Computed values

| Crystal | Symmetry | System | Method | Remark | Average volume per atom [Å³/atom] |
|---|---|---|---|---|---|
| Ni3Pd2Mn2 | C2/m | - | DFT (PBEsol) | - | 12 |
| Al3Ti4 | P6/mmm | +2% uniaxial strain parallel to [11-20] | EAM (force field) | doubtful: it relaxed to a cell whose proportions differ from the given one's by over 8% | 17 |